Computed values

compound	symmetry	system	measured	theory	remark	result
In2YAl3N6	Cm	+1% biaxial strain in the (001) plane	-	GGA-PBEsol	doubtful	reciprocal of the direction-averaged inverse hole effective mass 1.401 m_0
Pb2HfZrO6	R3m	-1.2% biaxial strain in the (11-20) plane	-	vdW-DF-cx	doubtful	reciprocal of the direction-averaged inverse hole effective mass 0.828 m_0
Mg6Zn2Te7Se	Imm2, no. 44	-2.25% biaxial strain in the (001) plane, other dimensions held	-	GGA-PBEsol	-	reciprocal of the direction-averaged inverse hole effective mass 0.412 m_0; strain energy per atom 8.141 meV atom⁻¹; mean in-plane stress σ_∥ (positive = tensile) -2.494 GPa
LiFeMn2O6	R3, no. 146	-	-	GGA-PBEsol	-	reciprocal of the direction-averaged inverse hole effective mass 2.284 m_0; largest local spin magnetic moment μ_spin 3.367 μB
SnGe2N4	Pm, no. 6	-	-	GGA-PBE	doubtful	reciprocal of the direction-averaged inverse hole effective mass 2.037 m_0
Sr2CaHf3O9	P4/mmm, no. 123	at 4.5 GPa	-	GGA-PBE	doubtful	reciprocal of the direction-averaged inverse hole effective mass 1.205 m_0
H4ScNF4	I4/mcm	at 2 GPa	-	DFT-LDA	doubtful	reciprocal of the direction-averaged inverse hole effective mass 1.481 m_0
GeTi2O6	C2, no. 5	-	-	r2SCAN meta-GGA	doubtful	reciprocal of the direction-averaged inverse hole effective mass 4.153 m_0
InGaZnO4	R3m	-1% biaxial strain in the (0001) plane	-	GGA-PBEsol	doubtful	reciprocal of the direction-averaged inverse hole effective mass 1.014 m_0
tantalum pentoxide	Pbam, no. 55	-	-	GGA-PBE	doubtful	reciprocal of the direction-averaged inverse hole effective mass 4.582 m_0
ZnGeO2	P4mm, no. 99	at 1 GPa	-	r2SCAN+rVV10	-	reciprocal of the direction-averaged inverse hole effective mass 0.866 m_0
CsRbClI	P4mm, no. 99	-1.2% biaxial strain in the (001) plane	-	optB88-vdW	doubtful	reciprocal of the direction-averaged inverse hole effective mass 1.436 m_0
HgPb2TeO6	Fm-3m, no. 225	-	-	r2SCAN meta-GGA	doubtful	reciprocal of the direction-averaged inverse hole effective mass 0.536 m_0
BaSrHf2O6	P4/mmm	+2% uniaxial strain along [110], other dimensions held	-	GGA-PBEsol	-	reciprocal of the direction-averaged inverse hole effective mass 1.221 m_0; strain energy per atom 5.332 meV atom⁻¹; tension-positive uniaxial stress 5.977 GPa
ScAl3N4	P3m1, no. 156	-	-	GGA-PBE	-	reciprocal of the direction-averaged inverse hole effective mass 1.379 m_0
HfTi3O8	Cmmm, no. 65	+4.5% biaxial strain in the (010) plane, other dimensions held	-	GGA-PBE	-	reciprocal of the direction-averaged inverse hole effective mass 2.804 m_0; strain energy per atom 73.07 meV atom⁻¹; mean in-plane stress σ_∥ (positive = tensile) 21.18 GPa
zinc-blende GaN	F-43m	-	GaN (wurtzite, P63mc): hole mass = 0.8 m_e (approximate)	GGA-PBE	-	reciprocal of the direction-averaged inverse hole effective mass 0.332 m_0
Sr2PH	P3m1, no. 156	-	-	GGA-PBE	doubtful	reciprocal of the direction-averaged inverse hole effective mass 4.535 m_0
Ba2ZrTiO6	P4/mmm, no. 123	+3.6% shear strain between [100] and [001]	-	optB88-vdW	-	reciprocal of the direction-averaged inverse hole effective mass 1.315 m_0
Zr3HfO8	Pmm2, no. 25	-0.75% uniaxial strain along [100]	-	GGA-PBEsol	doubtful	reciprocal of the direction-averaged inverse hole effective mass 1.191 m_0
Sc2ZnO4	R3m	-	-	DFT-LDA	-	reciprocal of the direction-averaged inverse hole effective mass 0.976 m_0
AuScO2	P63/mmc, no. 194	+3% biaxial strain in the (0001) plane, other dimensions held	-	revPBE	-	reciprocal of the direction-averaged inverse hole effective mass 0.991 m_0; strain energy per atom 19.42 meV atom⁻¹; mean in-plane stress σ_∥ (positive = tensile) 6.662 GPa
InGa2AlO6	R3, no. 146	+1% biaxial strain in the (0001) plane	-	GGA-PBE	doubtful	reciprocal of the direction-averaged inverse hole effective mass 1.803 m_0
SnSiO4	P21, no. 4	-1.5% uniaxial strain along [001]	-	GGA-PBEsol	doubtful	reciprocal of the direction-averaged inverse hole effective mass 5.834 m_0
Pb2SnTiO6	P4/mmm	-	-	RPBE	doubtful	reciprocal of the direction-averaged inverse hole effective mass 1.478 m_0
Ge2ZrTiO6	R3m, no. 160	-	-	GGA-PBE	-	reciprocal of the direction-averaged inverse hole effective mass 1.418 m_0
RbNaAu6S4	Cm, no. 8	-	-	GGA-PBE	-	reciprocal of the direction-averaged inverse hole effective mass 1.885 m_0
SnCdZn2O4	Pm, no. 6	-	-	GGA-PBE	doubtful	reciprocal of the direction-averaged inverse hole effective mass 0.852 m_0
thortveitite-type yttrium disilicate	-	+3% biaxial strain in the (001) plane	-	DFT-LDA	-	reciprocal of the direction-averaged inverse hole effective mass 1.918 m_0
Ba2TiSnO6	P4/mmm, no. 123	-2.4% uniaxial strain along [001]	-	r2SCAN meta-GGA	doubtful	reciprocal of the direction-averaged inverse hole effective mass 1.151 m_0
AlGaMgO4	R3m, no. 160	at 6 GPa	-	GGA-PBEsol	-	reciprocal of the direction-averaged inverse hole effective mass 1.047 m_0
YGaAl4N6	Cm	+1% biaxial strain in the (001) plane, other dimensions held	-	rev-vdW-DF2	doubtful	reciprocal of the direction-averaged inverse hole effective mass 2.121 m_0